Calculated properties

According to r²SCAN, La2IrGa8 [P4/mmm] has a width of the energy range where the principal components of Re ε differ in sign of 0.00 eV and an absorptive part ε_2 of the interband dielectric function averaged from 800 to 2500 nm of 43.
According to r²SCAN, AgSc3 [Immm] has a width of the energy range where the principal components of Re ε differ in sign of 0.00 eV and an absorptive part ε_2 of the interband dielectric function averaged from 800 to 2500 nm of 35.
According to r²SCAN, Y3In4Ge [I4/mcm] has a width of the energy range where the principal components of Re ε differ in sign of 0.00 eV and an absorptive part ε_2 of the interband dielectric function averaged from 800 to 2500 nm of 49.
At the r²SCAN level, Ga4InPt [P2_1/m] shows a width of the energy range where the principal components of Re ε differ in sign of 0.00 eV and an absorptive part ε_2 of the interband dielectric function averaged from 800 to 2500 nm of 70.